{"formula": "B8 aluminium arsenide", "case": "ε_biax = -2.4% in the (0001) plane", "xc": "optB88-vdW", "lowest optical phonon at the zone centre (negative if imaginary) [cm⁻¹]": 138.1}
{"formula": "Ca2H2BrI", "sg": "P4mm", "xc": "HSE06", "lowest optical phonon at the zone centre (negative if imaginary) [cm⁻¹]": 58.82}
{"formula": "Ca4La4IrRu", "sg": "I4/mmm", "xc": "PET-OMat-S (machine-learned potential)", "lowest optical phonon at the zone centre (negative if imaginary) [cm⁻¹]": -33.53}
{"formula": "NiAlH6", "sg": "R-3", "xc": "GGA-PBEsol", "lowest optical phonon at the zone centre (negative if imaginary) [cm⁻¹]": 79.69}
{"formula": "CsKScBiSe4", "sg": "P2/m", "xc": "r²SCAN", "lowest optical phonon at the zone centre (negative if imaginary) [cm⁻¹]": 44.40, "mean electronic relative permittivity": 6.897, "long-wavelength refractive index (mean over directions)": 2.626}
{"formula": "Cs2PbZn2S4", "sg": "C2/m", "xc": "r²SCAN", "lowest optical phonon at the zone centre (negative if imaginary) [cm⁻¹]": 43.42, "mean electronic relative permittivity": 5.108, "long-wavelength refractive index (mean over directions)": 2.260}
{"formula": "wurtzite cadmium(II) telluride", "case": "ε_biax = +2% in the (11-20) plane", "xc": "HSE06", "lowest optical phonon at the zone centre (negative if imaginary) [cm⁻¹]": 32.08}
{"formula": "zinc-blende carborundum", "case": "+1% biaxial strain in (111), no Poisson relaxation", "xc": "GFN1-xTB (tight binding)", "lowest optical phonon at the zone centre (negative if imaginary) [cm⁻¹]": 662.0}
{"formula": "AgGaSnS4", "sg": "I-4", "xc": "r²SCAN", "lowest optical phonon at the zone centre (negative if imaginary) [cm⁻¹]": 55.01, "mean electronic relative permittivity": 5.989, "long-wavelength refractive index (mean over directions)": 2.447}
{"formula": "LaCuS2", "sg": "Pmma", "xc": "MACE-MPA-0 (machine-learned potential)", "lowest optical phonon at the zone centre (negative if imaginary) [cm⁻¹]": -41.74}
{"formula": "BaFCl", "sg": "P4/nmm", "xc": "r²SCAN", "lowest optical phonon at the zone centre (negative if imaginary) [cm⁻¹]": 81.85}
{"formula": "FeNi3Al4", "sg": "P4/mmm", "case": "ε_biax = -1.2% in the (100) plane", "xc": "r²SCAN", "lowest optical phonon at the zone centre (negative if imaginary) [cm⁻¹]": 129.7}
{"formula": "MgAl2TiO6", "sg": "R3", "case": "uniaxial strain ε = -1.2% along [0001]", "xc": "GGA-PBEsol", "lowest optical phonon at the zone centre (negative if imaginary) [cm⁻¹]": 246.3}
{"formula": "SiI4", "sg": "I-42m", "xc": "rev-vdW-DF2", "lowest optical phonon at the zone centre (negative if imaginary) [cm⁻¹]": 30.74}
{"formula": "ZrSn2CuN", "sg": "P4/mmm", "xc": "PET-OMAD-S (machine-learned potential)", "lowest optical phonon at the zone centre (negative if imaginary) [cm⁻¹]": -249.0}
{"formula": "CoPdNi4", "sg": "P3m1", "case": "[11-20] axis strained by +2.4%, remaining dimensions unchanged", "xc": "EAM (force field)", "lowest optical phonon at the zone centre (negative if imaginary) [cm⁻¹]": 54.61}